First-principles data

r²SCAN+rVV10 predicts that a surface Ga atom (bonded to 3 N, and to C of the adsorbate; 0.1 Å above the adsorbate-free surface's top heavy atom; one of 2 alike) beside reacted AlEt3 (split into C2H5Al (on Ga and N) and 2 × C2H5 (on Ga)) on bare, unpassivated (10-10) GaN (areal coverage of 1.01 per square nanometer) (remark: other products may be lower) has a d_min(Ga–N) of 1.96 Å, a largest bonded Ga–N distance of 2.03 Å and a Ga–C bond length to the adsorbate of 1.99 Å.